First-principles data

SeTaTe in P3m1
functional: rev-vdW-DF2
density of states within about 0.2 eV of the Fermi level: 0.625 states/eV per atom
mean Fermi velocity: 4.645 10⁵ m/s

Ba2CuO4 in I4/mmm, (001) surface, 19.1 Å film
functional: r²SCAN
density of states within about 0.2 eV of the Fermi level: 0.523 states/eV per atom

BiTeU in P4/nmm
functional: HSE
density of states within about 0.2 eV of the Fermi level: 0.304 states/eV per atom
spin polarisation near the Fermi level: 51.97 %
largest spin moment on one atom: 2.710 μB

Au6Mn2Pd3 in C2/m, (100) surface, 8.6-Å-thick slab
functional: WC
density of states within about 0.2 eV of the Fermi level: 0.419 states/eV per atom
spin polarisation near the Fermi level: -13.90 %
largest spin moment on one atom: 4.369 μB

Mg3Rh2Zn4 in C2/m
functional: v2-sregTM
density of states within about 0.2 eV of the Fermi level: 0.340 states/eV per atom

Al2CoTi in R-3m
functional: r²SCAN+rVV10
density of states within about 0.2 eV of the Fermi level: 0.735 states/eV per atom
mean Fermi velocity: 2.832 10⁵ m/s
spin polarisation near the Fermi level: -26.80 %
largest spin moment on one atom: 1.604 μB

ordered CoGa0.5Al0.5 in Fm-3m, (110) surface, 4.0-Å-thick slab
functional: r²SCAN+SOC
density of states within about 0.2 eV of the Fermi level: 0.648 states/eV per atom
largest spin moment on one atom: 1.413 μB
largest orbital moment on one atom, in size: 0.071 μB

CaIr2Ti2 in I4/mmm
functional: r²SCAN
density of states within about 0.2 eV of the Fermi level: 0.778 states/eV per atom

AgGaSc, (100) slab, t_film ≈ 9 Å, surface ∥ parent {11-20}_hex, Au replacing the outermost Ag
functional: BEEF-vdW
density of states within about 0.2 eV of the Fermi level: 0.763 states/eV per atom

lithium ozonide in Imm2, (100) surface, 4.1-Å-thick slab
functional: MS1
density of states within about 0.2 eV of the Fermi level: 0.697 states/eV per atom

Pt2CuAl in I4/mmm, (100) surface, 4.0 Å film
functional: HSE
density of states within about 0.2 eV of the Fermi level: 0.223 states/eV per atom

CoNiTiZn in F-43m, (110) surface, 10.2-Å-thick slab
functional: r²SCAN+rVV10
density of states within about 0.2 eV of the Fermi level: 0.646 states/eV per atom

InPd4Sc2Y in R-3m, (10-10) surface, 5.4-Å-thick slab
functional: r²SCAN
density of states within about 0.2 eV of the Fermi level: 0.672 states/eV per atom

Cr2TaNbC4 in R-3m
functional: GGA-PBEsol
density of states within about 0.2 eV of the Fermi level: 0.601 states/eV per atom
spin polarisation near the Fermi level: 36.41 %
shear modulus (Hill average): 182.6 GPa
Young's modulus (Hill average): 452.2 GPa
elastic constant C11: 507.1 GPa
elastic constant C12: 180.7 GPa

Mo3Ti2 in R-3m, (11-20) surface, 13.2-Å-thick slab
functional: HSE
density of states within about 0.2 eV of the Fermi level: 0.728 states/eV per atom

NiSiZr in P6_3mc, (11-20) surface, 4.0-Å-thick slab
functional: DFT-LDA
density of states within about 0.2 eV of the Fermi level: 0.894 states/eV per atom